DFT results

compound; symmetry; case; theory; remark; result
methylated amorphous SiO2 with 2.8 Si-CH3/nm² and 1.4 OH/nm² (model of SiOCH); -; reaction AlH3(NMe3) → AlH3* + NMe3 (AlH3(NMe3) = trihydrido(trimethylamine)aluminium), 1.45 nm² cell; r²SCAN+rVV10; "one patch of a glass that a learned potential made; the slab may have a lower form"; r(Al–O) for the bond formed, product structure 1.98 Å
breaking of the germanium–oxygen bond of GeF3-OSiH3, a cluster mimicking the oxide formed from SiGe, by the F⁻ ion in water; -; 3 further explicit waters, etchant at 1 mol/L, associative path; ωB97M-V/SMD//B3LYP-D4; this method missed its lab check; "Gibbs free energy barrier at 25 °C (largest rise from the reactants or any preceding minimum) 41.2 kJ/mol; per-bond log10 TST rate (rate in s⁻¹) for 1 M etchant at T = 25 °C 5.6"
Al3Nb (niobium trialuminide); I4/mmm; nickel incorporated on the aluminum sublattice, the 2b Al site, D022 structure; RPBE + defect scattering theory; "not checked against measurements; only the initial slope, as a whole at.% may add far less; it's magnetic in only some functionals"; direction-averaged residual resistivity per atomic percent in the dilute limit 192 μΩ cm per at.%
free pair of neutral beryllium and argon atoms; -; lowest electronic state found; scalar-relativistic r²SCAN; -; "energy of the HOMO with the atoms 2.2 Å apart -4.62 eV; energy of the HOMO with the atoms 2.4 Å apart -4.92 eV; energy of the HOMO with the atoms 2.6 Å apart -5.17 eV; energy of the HOMO with the atoms 2.8 Å apart -5.36 eV; energy of the HOMO with the atoms 3 Å apart -5.49 eV; energy of the HOMO with the atoms 3.25 Å apart -5.60 eV"
Ag (metallic silver); Fm-3m; (110)-oriented surface, 16.0 Å slab, relaxed in the 1×1 cell, cut between atomic planes 1.45 Å apart, for the Ag atom 1.32 Å below the outermost atom; r2SCAN; -; "outward relaxation relative to the bulk-terminated position 0.02 Å; in-plane shift Δr∥ from the bulk lattice site 0.00 Å; partial charge from Bader analysis -0.01 e; minimum Ag-Ag distance 2.839 Å"
InGaZnO4 (indium gallium zinc oxide); P2/m; iron incorporated on the gallium sublattice, with its cations ordered, in its lowest form at each charge; DD-r²SCAN; "the supercell may bias an open shell's anisotropy; not checked against measurements"; "strain derivative of the formation energy in charge state 0 under tensile biaxial strain in the (001) plane -17 meV/%; formation energy change per unit tensile strain under [100] uniaxial stress, defect charge 0 0 meV/%"
amorphous TiO2 with 4.1 OH per nm²; -; "tetrakis(dimethylamido)hafnium adsorbed on a full inhibitor layer of ethanol (bound by EtOH + OH* → C2H5O* + H2O; 4.1 per nm²), less one molecule per cell,, 1.46 nm² cell, gas at 10 Pa"; transition-state theory on HSE06-D3(BJ)//r²SCAN+rVV10; "not checked against measurements; one patch of a glass that a learned potential made; with estimated vibrations"; log₁₀ of the equilibrium fractional surface coverage of the undissociated molecule at 250 °C, reactions excluded -2.8
cyclo-CH(CH2CH3)CH2CH2CH2CH2 adsorption structure on Ir(211); -; -; rev-vdW-DF2; this method missed its lab check on binding energies; "ΔG_ads (harmonic approximation, 200 °C, 10 Pa) 0.20 eV; ΔG_ads (harmonic approximation, 300 °C, 10 Pa) 0.47 eV; ΔG_ads (harmonic approximation, 400 °C, 10 Pa) 0.73 eV"
splitting of chemisorbed CH2CHCHCH into adsorbed CHCHCHCH and a hydrogen adatom on Si-terminated C54-type TiSi2(111); -; -; harmonic transition-state theory on optB88-vdW//rev-vdW-DF2; "the same calculation in rev-vdW-DF2 missed its lab check on barriers; the surface itself rearranges"; "log10 of the forward rate constant in s⁻¹ at 200 °C 3.3; log10 of the forward rate constant in s⁻¹ at 300 °C 5.0; log10 of the forward rate constant in s⁻¹ at 400 °C 6.3; 300 °C reverse rate constant per site at unit coverages, log10(k/s⁻¹) 5.4"
Si2ON2 (disilicon dinitride oxide); Cmc21; vanadium incorporated on the silicon sublattice; HSE06; "less sure for a partly filled d or f shell; the host's gap may be too narrow; this method missed its lab check"; "(1+/0) thermodynamic transition level above the valence band edge 1.62 eV; (1+/0) thermodynamic transition level below the conduction band edge 4.98 eV; (0/1−) thermodynamic transition level above the valence band edge 3.30 eV; (0/1−) thermodynamic transition level below the conduction band edge 3.29 eV"
WC (tungsten monocarbide); P-6m2; molybdenum incorporated on the tungsten sublattice; r2SCAN; -; "QTAIM atomic charge q(Mo) 1.33 e; Mo magnetic moment 0.0 Bohr magnetons; defect relaxation volume -0.2 Å^3; d_min(Mo-C) 2.20 Å; d_min(Mo-W) 2.83 Å"
Lu/Nb co-substituted Hf0.5Zr0.5O2 (monoclinic, P21/c) with cation fractions of 12.5% and 12.5%, respectively; -; stress-free, one quasi-random Hf12Zr12Lu4Nb4O64 cell; r²SCAN+rVV10; not checked against measurements; "shortest cell edge in the pseudocubic setting 5.107 Å; intermediate edge length of the pseudocubic cell 5.214 Å; largest pseudocubic lattice parameter 5.269 Å"